Simulation summary

## post-reactive complex for SiCl₃(CH₂CH₂CH₃) + Si(O)(OSiH₃)₃ → SiCl₃(CHCH₂CH₃) + Si(OH)(OSiH₃)₃ (gas phase), doublet; second reactant: a molecular model of a non-bridging oxygen, which is an Si-O radical; surface modeled: silica
ωB97M-V//ωB97X-D3(BJ) results
remark: not checked against measurements
enthalpy at 298 K with respect to the infinitely separated reactants: -126.8 kJ/mol

## amorphous InGaZnO4 of low density (5.24 g/cm³), O atom (bonded to 3 In and 1 Zn; 3.05 Å from the defect) at interstitial H (charge -1; as a hydroxyl; nearest metals Ga at 2.4 Å, Zn at 2.5 Å, Ga at 2.6 Å, Zn at 2.6 Å and Zn at 3.0 Å)
r²SCAN results
remark: not checked against measurements; a learned potential made the glass; metals trap two of the electrons, and in HSE06 such forms are almost never as stable as charge +1; includes a lasting rearrangement of the glass; without the cell's charged background, about 0.2 eV higher per unit of positive charge; with the core hole its sign may differ
O 1s BE shift (initial state only) vs. mean O BE of the defect-free film: -0.33 eV
defect-induced initial-state shift in the O 1s binding energy of the same atom: -0.17 eV

## bixbyite In₂O₃, Co_{In}, charge 0, spin 2, on the In site with 6 O at a mean 2.18 Å, about S6 symmetry, nucleus: In with 6 O at 2.17 to 2.19 Å, 5.07 Å from the atom with the most spin, mean of 6 alike
PBEsol on HSE06 geometries results
quadrupolar coupling constant CQ of ¹¹⁵In: 148 MHz
Voronoi atomic spin population ρ: 0.000 electrons

## amorphous SiO₂ with a methylated surface, used as a model of SiOCH, having 2.8 Si-CH₃ and 1.4 OH per square nanometer, reaction OH* + imidazole → N2C3H3* + H2O, 1.45 nm² supercell
rev-vdW-DF2//r2SCAN+rVV10 results
remark: not checked against measurements; one patch of a glass that a learned potential made; the slab may have a lower form
energy change of reaction from isolated reactants to adsorbed products: -0.08 eV
net reaction energy with reactants and products at infinite separation: 0.42 eV
desorption energy of the gaseous by-product: 0.50 eV

## H₃O⁺-mediated Si–N hydrolysis in the SiN_x cluster model Si(NH₂)₂(OH)-NHSiH₃ in aqueous acid, no further explicit waters, etchant at 1 mol/L, associative path
ωB97M-V/C-PCM//B3LYP-D4 results
remark: this method missed its lab check; the change with temperature is unreliable; probably overstates the barrier, as another protonated group would leave first; with so few waters the separated reactants lie too high, so the etchant seems too reactive; ωB97M-V's Si-N barriers are far below those from measured etch rates
per-bond log10 TST rate (rate in s⁻¹) for 1 M etchant at T = 80 °C: -4.9
per-bond log10 TST rate (rate in s⁻¹) for 1 M etchant at T = 160 °C: -1.7

## TiSi₂ (Fddd), Mn_{Si}, lattice parameters ordered a < b < c
GGA-PBEsol results
local magnetic moment of the Mn defect atom, positive when parallel to the cell's total moment: 2.54 Bohr magnetons

## self-trapped holes (a peroxide at charge +2) in amorphous In-Ga-Zn oxide (In:Ga:Zn = 4:2:3), on atoms within a few Å of an O site at the top of the valence band, originally bonded to Zn at 1.91 Å, In at 2.11 Å, In at 2.12 Å
HISS results
remark: a learned potential made the glass; not checked against measurements, and a related check on crystals missed; a single hole may be bound too weakly; one site in one model
effective two-electron correlation energy (U_eff): 0.04 eV

## monoclinic HfO₂, Nᵢ, μ_tot(q = +1) = 0 μB, μ_tot(q = 0) = 1 μB, q = 0 in a metastable atomic configuration
HSE results
remark: depends on the cell's size
configuration-coordinate difference ΔQ between the q = +1 and q = 0 equilibrium geometries: 2.14 amu^½ Å
maximum atomic displacement between charge states +1 and 0: 0.19 Å

## gas-phase reaction Si(NEt2)(OMe)3 → Si(NHEt)(OMe)3 + C2H4
r2SCAN-D4//PBE0-D3(BJ) results
remark: not checked against measurements
enthalpy of reaction at 298 K: 76.7 kJ/mol

## amorphous In-Ga-Zn oxide (In:Ga:Zn = 5:1:6), In atom (bonded to 4 O; 3.24 Å from the defect) at interstitial H (charge +1; as a hydroxyl; nearest metals Zn at 2.6 Å, In at 2.7 Å, In at 2.7 Å, In at 2.9 Å and Zn at 2.9 Å)
HSE06 on r2SCAN geometries results
remark: such values missed their lab check, which had only other elements; a learned potential made the glass
¹¹⁵In NMR quadrupolar coupling parameter C_Q: 304 MHz

## SrPtIn₄ (Cmcm), r2SCAN cell and atomic positions, with b > c > a
PBEsol + Boltzmann transport with a constant relaxation time results
remark: the same calculation in r2SCAN missed its lab check on Hall coefficients for a constant mean free path; a component's sign depends on the scattering that is assumed
ordinary low-field Hall coefficient RH for B ∥ a at 295 K (negative for electrons): 0.753 ×10⁻¹⁰ m³/C
low-field Hall coefficient R0 for H ∥ b at T = 295 K: 0.428 ×10⁻¹⁰ m³/C
RH (ordinary, B → 0, B ∥ c, T = 295 K, negative if electron-like): 3.00 ×10⁻¹⁰ m³/C
directionally averaged low-field Hall coefficient R0 at T = 295 K: 1.40 ×10⁻¹⁰ m³/C

## isolated Ru atom on defective free-standing ML 1T-HfS₂ (one V_S, upper S sublayer)
r2SCAN+rVV10 results
remark: not checked against measurements; assumes that the spin changes freely
top-to-bottom penetration barrier (Eb) from the as-landed adsorbed state: 1.57 eV
crossing barrier from the lower face to the upper face, with the landed adatom as initial state: 2.00 eV

## transition state for the gas-phase protolysis reaction SiCl(CH₃)₃ + HCOOH → SiCl(CH₃)₂(OCHO) + CH₄, S = 0 pathway
ωB97X-D3(BJ) results
Si-C distance (breaking bond): 2.10 Å
Si-C Mayer bond order (breaking bond): 0.69
H-O distance (breaking bond): 1.33 Å
H-O Mayer bond order (breaking bond): 0.37
bond-forming Si···O distance: 1.98 Å
forming-bond Si-O Mayer BO: 0.63

## Si₄₀C₄₄H₆₀ model of a-SiC:H at 42 at% H, reaction Si-C + HF → Si-F + H-C of one molecule with one Si-C bond, attack at Si in 4-fold C coordination, breaking a typical 1.89 Å bond to C, which has 2 H and 2 Si nearest neighbors and bond angles of 105°, 107° and 115° with that bond
r2SCAN on r2SCAN+rVV10 geometries results
remark: the same calculation in r2SCAN+rVV10 missed its lab check on reaction energies; the glass is a bond-switching model
net reaction energy E_rxn (reference: molecule in vacuum and empty glass matrix, negative values favorable): 0.22 eV

## the gas-phase reaction W(OiPr)6 → W(OH)(OiPr)5 + propene
transition-state theory on ωB97M(2)//PBE0-D3(BJ) results
remark: not checked against measurements
common logarithm of the unimolecular rate coefficient in the high-pressure limit (s⁻¹), 200 °C: -11.3
common logarithm of the unimolecular rate coefficient in the high-pressure limit (s⁻¹), 300 °C: -6.8
common logarithm of the unimolecular rate coefficient in the high-pressure limit (s⁻¹), 400 °C: -3.6

## SiO2 on the polar faces of 4H-SiC (model 4), C atom (bonded to 1 N at 1.57 Å and 3 Si at 1.93 to 1.96 Å; bonded to the added N; 1.3 Å into the 4H-SiC from the interface at the Si face (0001) of 4H-SiC) at a C dangling bond (backed by three C, a C on a Si site of the top layer) with N in place of the C (charge 0; 0.9 Å into the 4H-SiC from the interface at the Si face (0001) of 4H-SiC) in a stack
PBEsol ΔSCF on HSE06 geometries results
remark: atoms' shifts narrowly missed their lab check; one small model of the interface
C 1s core-level shift (CLS) referenced to the average binding energy inside the 4H-SiC with the defect absent: 1.31 eV
initial-state contribution to the C 1s core-level shift relative to the mean line position inside defect-free 4H-SiC: 1.29 eV
screening contribution to the C 1s binding-energy shift, referenced to the average peak position inside the 4H-SiC without the defect: 0.02 eV

## gas-phase reaction HfCl3(NHEt) → HfCl3(NH2) + C2H4
PBE0-D3(BJ) results
remark: not checked against measurements
enthalpy of reaction at 298 K: 87.2 kJ/mol
ΔS_rxn at 298 K and 1 bar: 165 J/(mol K)

## single Rh adatom at an A-type step on Rh(111) with Mg in every other edge site
transition-state theory on r2SCAN+rVV10 with PBEsol's prefactor results
remark: this method missed its lab check on barriers; the adatom is metastable, as it's lower once it enters or rearranges the surface; the slab's magnetism may be an artefact; the added element's arrangement is assumed
adatom jump rate per path on the terrace at 25 °C: 2.2e+08 s⁻¹
adatom jump rate per path on the terrace at 100 °C: 1.4e+09 s⁻¹
adatom jump rate per path on the terrace at 250 °C: 1.2e+10 s⁻¹
adatom jump rate per path on the terrace at 400 °C: 3.8e+10 s⁻¹

## non-defect O atom near the interface of a-InGaZnO₄ with an a-HfO₂ overlayer, 2.8 Å into the amorphous InGaZnO4 from interface 2, total charge +1, reaction: O-H → H on another O, sought towards the channel's middle
HISS results
remark: one path at one site in one model; not checked against measurements
forward activation energy: 0.56 eV
activation energy for the reverse reaction, Ea,r: 0.23 eV
EFS − EIS: 0.33 eV

## parallel bilayer of MoSe2 on WSe2 in AbA AbA stacking, stacking listed bottom to top, anions in uppercase, layers strained to a common in-plane lattice constant
HSE06-D3(BJ) on r2SCAN+rVV10 geometries results
remark: not checked against measurements
Δφ (electrostatic potential in vacuum, above minus below): -11.7 mV

## CH₄/α-MoO₃(010) adsorption system, bare surface, 0.77 intact molecules per nm²
rev-vdW-DF2//r2SCAN+rVV10 results
adsorption energy (negative if bound): -0.08 eV

## Pd₂Si (P6̄2m), V_{Si}, Si site, Wyckoff 1b
r2SCAN + defect scattering theory results
remark: not checked against measurements; the crystal distorts easily, so it may depend on the cell; may not be converged with the cell's size
Δρ0,avg/c in the dilute limit: 33.3 μΩ cm per at.%
specific residual resistivity along the a axis (dilute limit): 36.3 μΩ cm per at.%
Δρ0,c per at.% in the dilute limit: 27.3 μΩ cm per at.%

## gaseous SiMe(NMe2)3, name: tris(dimethylamino)(methyl)silane
ωB97M-V//ωB97X-D3(BJ) results
remark: not checked against measurements
IE_v: 7.97 eV
adiabatic ionisation energy: 7.29 eV

## amorphous InGaO_x (In/Ga = 1/1), In atom (bonded to 5 O; 3.98 Å from the defect) at interstitial H (charge +1; as a hydroxyl; nearest metals Ga at 2.4 Å, In at 2.6 Å, In at 2.6 Å, In at 2.9 Å and In at 3.2 Å)
r²SCAN results
remark: such values missed their lab check, which had only other elements; a learned potential made the glass
¹¹⁵In NMR quadrupolar coupling parameter C_Q: 264 MHz
asymmetry parameter of the nuclear quadrupole interaction: 0.86

## MgO, Tc_{Mg}, most stable configuration of each charge state
DD-r2SCAN results
remark: not checked against measurements
charge-state +2 relaxation volume, Fermi level pinned to the valence band edge: 5.2 Å3
V_rel (q = +2, EF = CBM): 25.9 Å3

## V + Te system (two neutral atoms in free space), lowest state found, E(AB) − E(A) − E(B)
scalar-relativistic PBE0 results
remark: not checked against measurements
interaction energy at a separation of 2.2 Å: -2.640 eV

## Al(N(CH₃)₂)3F adsorbed on the Al/Rh-terminated RhAl(110) surface
optB88-vdW//rev-vdW-DF2 results
remark: the same calculation in rev-vdW-DF2 missed its lab check
ΔEf (vs. Al(s), CH₄(g), NH₃(g), HF(g), H₂(g)): 0.47 eV

## CoSi₂(111) (bare, Si-Co-Si termination), C atom (bonded to 3 H and N; one of 4 alike) of intact adsorbed Hf(NEtMe)4, adsorbate coverage of 0.91 per nm²
PBEsol ΔSCF on r2SCAN+rVV10 geometries results
remark: not checked against measurements
core-level C 1s binding-energy shift (relative to C bonded to 3 H and N in gaseous Hf(NEtMe)4, after adding the adsorbate-free surface's work function): -0.16 eV

## near-interface O dangling bond back-bonded to two Hf for amorphous HfO₂ on monolayer WS₂, in the amorphous HfO₂, 1.2 Å away from interface 1
HSE06+D3(BJ) results
remark: one site in one model
net spin magnetic moment in charge state -1: 0.00 Bohr magnetons
nearest-neighbor distance of the O atom, to Hf, charge state -1: 1.94 Å
partial charge of the oxygen atom from intrinsic atomic orbitals, charge state -1: -0.76 e

## asymmetric 61.9° grain boundary (1 -5 5)/(-7 -1 1) (Σ17) in bcc W
GGA-PBEsol results
remark: not checked against measurements; a lower structure may exist
grain boundary formation energy: 2.5 J/m2

## gas-phase dissociative electron attachment e⁻ + ZnCl(hmds) → Zn(hmds) + Cl⁻, hmds: bis(trimethylsilyl)amido
B2GP-PLYP-D3(BJ)//ωB97X-D3(BJ) results
remark: not checked against measurements
Eth (thermochemical, 0 K): 1.06 eV

## Co (0001), bare, reaction MoO2Br2 → MoO2Br* + Br*, 0.84 nm² supercell
r2SCAN+rVV10 results
remark: not checked against measurements
reaction energy to the adsorbed products relative to the separated reactants (annealed surface): -3.38 eV